{"formula": "Cr5Al6", "sg": "Immm", "xc": "mBEEF", "remark": "not the ground state", "net magnetic moment [μB/atom]": 1.31}
{"formula": "Nb4MnRuIr6", "sg": "C2/m", "xc": "HISS", "net magnetic moment [μB/atom]": 0.23}
{"formula": "Rb2Co2NiS4(110) slab", "sg": "Fmmm", "case": "4.9-Å-thick slab", "xc": "vdW-DF2", "net magnetic moment [μB/atom]": 0.44}
{"formula": "WCr2", "case": "(001) film, about 13 Å thick, with V for the outermost Cr", "xc": "r²SCAN+SOC", "remark": "doubtful", "net magnetic moment [μB/atom]": 0.39}
{"formula": "RuNi5(001) slab", "sg": "Pmmn", "case": "10.0-Å-thick slab", "xc": "HISS", "net magnetic moment [μB/atom]": 1.11}
{"formula": "Mn6Co5Pt(001) slab", "sg": "Immm", "case": "6.1-Å-thick slab", "xc": "r²SCAN", "net magnetic moment [μB/atom]": 2.68}
{"formula": "NdAlH6", "sg": "R-3m", "xc": "optB86b-vdW+U", "net magnetic moment [μB/atom]": 0.37}
{"formula": "Ti4RuCoCu2(110) slab", "sg": "P4mm", "case": "4.3-Å-thick slab", "xc": "r²SCAN", "remark": "doubtful", "net magnetic moment [μB/atom]": 0.11}